Simulation summary

Calculations on monoclinic Tl4OBr2 in P21/m with r2SCAN+rVV10 yield a computed smallest direct gap including spin–orbit coupling (SOC) of 2.31 eV. In experiments on Mg3(PO4)2 (P21/c), the density is 2.74 g/cm³ (monoclinic). With DFT (r2SCAN), we obtain for sarcopside-type magnesium orthophosphate an energy above the convex hull of 53 meV/atom, a cohesive energy (E_coh) of 5.47 eV/atom and a ρ of 3.16 g/cm3. Calculations on Ta4Co2N in Fd-3m with DFT (r2SCAN) yield a ΔEf of -0.59 eV/atom. Calculations on V3AuN in Cmmm with DFT (r2SCAN) yield a maximum spin moment within an atomic sphere of 1.08 Bohr magnetons. Calculations on rhombohedral CrF3 (chromic fluoride) in R-3c with hybrid DFT (HSE06) yield a computed Eg^dir of 5.31 eV. With r2SCAN+rVV10, we obtain for tetragonal UBr4F in I4/m a fluorine 2p occupation number per atom of 5.3 and a mean energy of the filled fluorine 2p states measured from the valence band edge of -5.59 eV. With r2SCAN+rVV10, we obtain for triclinic C2H4ONF in P-1 a ΔEf of -0.67 eV/atom. With DFT (r2SCAN), we obtain for BaAl2Si2 in Cmcm a Si–Si nearest-neighbor distance of 2.40 angstrom, a dNN(Al–Si) of 2.54 angstrom and a dNN(Ba–Si) of 3.31 angstrom.